First-principles data

formula & space group & system & theory & theoretical E$_{g}$ [eV] \\
\hline
Ba5Bi2O2 & C2/m & (001) surface, 15.5 Å film & HSE06 hybrid DFT & 1.2 \\